Calculations on the gas-phase dissociation Mo(NtBu)2Cl2 → Mo(NtBu)2Cl + Cl with ωB97M-V//ωB97X-D3(BJ) (remark: not checked against measurements) yield an energy required to break the bond at T = 0 K of 4.11 eV.
With PBEsol on r2SCAN geometries, we obtain for the I1 stacking fault on (0001) in ZnO in P63mc (under 3% compressive strain along the plane's normal, counting the work against that constant stress) (remark: not checked against measurements) a planar fault energy of 34.7 mJ/m².
With ωB97X-D3(BJ), we obtain for gaseous AlHBr2⁺ (doublet, cation of: dibromohydridoaluminium) an energy of zero-point vibrations of 0.242 eV.
Calculations on the reaction Co(NO)* → Co* + NO* on Co/Si-terminated CoSi(100) precovered with 15.4 Si per nm² (cell cross-section 1.17 nm^2) with RPBE//rev-vdW-DF2 (remark: the surface itself rearranges; the program warned about an electronic state; the layer rearranges into a higher form than its reference, and a lower one may exist) yield a forward barrier Ea,fwd, referenced to the adsorbed reactant of 0.83 eV and a ΔETS relative to the clean surface (gas-phase reference for both) of -0.69 eV.
Calculations on a nitrogen-on-oxygen substitution in monoclinic indium gallium zinc oxide (InGaZnO₄) in P2/m, #10 (cation-ordered model, O sublattice site surrounded by 2 Ga + 2 Zn at 2.03 Å on average, spin moment 2 μB at charge +1 and 1 μB at charge 0, higher-energy local minimum at charge +1) with DD-r2SCAN (remark: one charge is never the lowest (negative U); such barriers missed their lab check, and real ones can be far lower) yield a classical thermal barrier for electron capture from the 1D configuration-coordinate model, starting charge state +1 of 0.86 eV, a nonradiative electron capture barrier in the Marcus approximation, charge state +1 before capture of 1.42 eV and a Marcus hole-capture barrier, q = 0 of 0.00 eV.
Calculations on the gas-phase dissociative ionization e⁻ + Ir(MeCp)(C4H6) → Ir(C4H6)⁺ + MeCp + 2 e⁻ (ligand: butadiene) with PBE0-D3(BJ)//ωB97X-D3(BJ) (remark: not checked against measurements) yield a thermodynamic threshold (T = 0 K) of 11.69 eV.
Calculations on gaseous iPr-amd (name: the neutral radical of the N,N'-diisopropylacetamidinato ligand) with B2GP-PLYP-D3(BJ)//ωB97X-D3(BJ) yield an EA_ad of 1.99 eV.
With PBEsol, we obtain for Er on Mg's site in MgO in Fm-3m (charge +1) a radial distance R of the 6 nearest O atoms from Er of 2.17 Å and an Er–O stretching force constant for the 6 nearest O neighbors of 6.2 eV/Å².
Calculations on C on Al's site in In3AlAs4 in P-43m (an ordered alloy, with the pure elements as reservoirs) with rev-vdW-DF2 with HSE06 band edges (remark: not checked against measurements) yield a defect formation energy at mid-gap of 4.57 eV and a most stable charge state with the Fermi level at midgap of 1 e.
Calculations on cubic Ni-Al compound NiAl in Pm-3m, #221 (relaxed [100] tensile loading at a fixed hydrostatic pressure of 8 GPa, with the pressurized crystal as the stress and strain reference) with r2SCAN yield a true stress in tension at 30% strain of 22.5 GPa, a true stress in tension at 32.5% strain of 26.4 GPa, a true stress in tension at 35% strain of 30.5 GPa and a true stress in tension at 37.5% strain of 34.4 GPa.
With r2SCAN+rVV10, we obtain for wurtzite Al₀.₆₇Sc₀.₃₃N with Zn on 8.33% of the cation sites and O on 8.33% of the anion sites (cell and ions relaxed to zero stress, single Al₂₈Sc₁₆Zn₄N₄₄O₄ SQS cell) an average Z*_Born(N) for directions perpendicular to c of -2.73 e, a mean Z*33 of N (3 ∥ c) of -2.94 e, an average Z*_Born(O) for directions perpendicular to c of -2.47 e and a mean Z*33 of O (3 ∥ c) of -2.47 e.
With HSE06, we obtain for boron at an interstitial site in monoclinic HfO₂ (overall spin moment 1 μB when the defect charge is +2, 0 μB when it is +1, metastable arrangement when it is +2) (remark: one charge is never the lowest (negative U); the host also self-traps holes; such values missed their lab check) a spectral width of the emission at T = 0 K (h⁺ capture, initial q = +1) of 0.58 eV.
Calculations on the perfect 60° dislocation in BAs in F-43m (Burgers vector 1/2⟨110⟩, line along ⟨110⟩, glide plane (111), core structure: glide set, with a 5/7 ring and a single period, dipole array with cores 17 Å apart) with r2SCAN (remark: not checked against measurements; the cell has little or no gap, so it may not be converged) yield a shortest B-As bond length at the As core of 1.99 Å, a d_max(B–As) at the As core of 2.39 Å and a d_As-As (As core) of 2.44 Å.
Calculations on boron at an interstitial site in wurtzite AlN in P6₃mc, #186 (in the lowest-lying minimum on its diffusion path) with r2SCAN (remark: not checked against measurements) yield a lowest diagonal component of the elastic dipole tensor in its principal axes, for charge state +3 and a Fermi level at the valence band edge (positive if it swells the crystal) of -0.4 eV, an intermediate principal value of the elastic dipole tensor (positive = expansive) for charge state +3, Fermi level at the VBM of -0.4 eV and a largest principal elastic dipole component, q = +3, Fermi level referenced to and set at the VBM (positive sign for lattice dilation) of 32.5 eV.
With r2SCAN, we obtain for Al on N's site in Nb2N in P-31m (the lowest of the inequivalent sites) (remark: not checked against measurements) a dissolution energy of Al with bulk Al and N₂ as reference states of 6.55 eV.
With rev-vdW-DF2, we obtain for SiH₂OC(CH₃)(CHC(CH₃)(O))/NiSi₂(111) (Si-terminated) a shortest O–Si bond length between adsorbate and surface of 1.69 Å, a shortest C–Si bond length between adsorbate and surface of 2.01 Å, a minimum Si(ads)-Si(surf) bond distance of 2.37 Å, a longest carbon-carbon bond length in the adsorbate of 1.53 Å, a length of the longest C-O bond within the adsorbed species of 1.43 Å and an O–Si bond distance in the adsorbate of 1.66 Å.